Simulation summary

Within r2SCAN meta-GGA, AuSi (gold silicide) in No. 63 is found to have a modulus of rigidity (G) of 29 GPa and a modulus of elasticity in tension of 77 GPa.
Within RPBE, the (0001) facet of Zr$_{10}$Ga$_3$Sb$_3$ (zirconium gallium antimonide) in No. 189 is found to have a RPBE-calculated oxygen adsorption energy ΔE_O* of -3.35 eV and a difference in adsorption energy (O minus CO) calculated with the RPBE functional of -0.76 eV.
the Y-Mn-Ir compound YMnIr in No. 74 was studied in r²SCAN+rVV10, where its surface energy γ of the lowest-energy face in its most stable termination equals 1.39 J/m² and its work function ϕ of the energetically favoured termination of the easiest-to-form crystal face equals 3.14 eV.
Within r2SCAN meta-GGA, Sc4As3Se in R-3m is found to have a ΔH$_f$ of -1.69 eV/atom.